Calculated properties

HSE06 run on monoclinic AuAsO4 (C2/c, no. 15) finished: hole conductivity effective mass (directional harmonic mean) = 2.137 m_e
HSE12 run on monoclinic ordered Zr0.5Ti1.5Pd2InSb (C2, no. 5) finished: hole conductivity effective mass (directional harmonic mean) = 0.729 m_e
r2SCAN run on monoclinic ordered MgS0.2Te0.2Se0.6 (Cm, no. 8) (remark: doubtful) finished: hole conductivity effective mass (directional harmonic mean) = 0.610 m_e
r2SCAN+rVV10 run on PdTeO3 (C2/m) (remark: doubtful) finished: hole conductivity effective mass (directional harmonic mean) = 1.678 m_e
PBEsol run on Ga4AlSb5 (I-4m2) (remark: doubtful: the gap is so narrow that the bands may be inverted) finished: hole conductivity effective mass (directional harmonic mean) = 0.043 m_e
PBEsol run on BaSr4SnS6 (C2/m) (remark: doubtful) finished: hole conductivity effective mass (directional harmonic mean) = 1.017 m_e
HSE06+D3(BJ) run on rhombohedral ZrNa2Cl6 (R-3, no. 148), two-dimensional structure, 1-layer-thick film (remark: doubtful) finished: hole conductivity effective mass (directional harmonic mean) = 5.742 m_e
LDA run on monoclinic ordered Sb2SSe0.5Te1.5 (Cm, no. 8) finished: hole conductivity effective mass (directional harmonic mean) = 0.202 m_e
HISS run on triclinic In3Hg2Ag3Te6Se2 (P1, no. 1) finished: hole conductivity effective mass (directional harmonic mean) = 0.197 m_e, excess enthalpy over a mechanical mixture of P-4 Ag3Hg2In3Te8 and P-4 Ag3Hg2In3Se8 = 9.751 meV per atom
PBEsol run on monoclinic HgCd5S3Te3 (Cm, no. 8) (remark: doubtful: the gap is so narrow that the bands may be inverted) finished: hole conductivity effective mass (directional harmonic mean) = 0.109 m_e
rev-vdW-DF2 run on monoclinic Sn3S4Se2 (C2/m, no. 12), two-dimensional structure, 2L finished: hole conductivity effective mass (directional harmonic mean) = 0.366 m_e
HSE06 run on trigonal In2AlSi3C3N3 (P31m, no. 157) finished: hole conductivity effective mass (directional harmonic mean) = 0.488 m_e, excess enthalpy over a mechanical mixture of P3m1 AlSiCN and P3m1 InSiCN = -11.20 meV per atom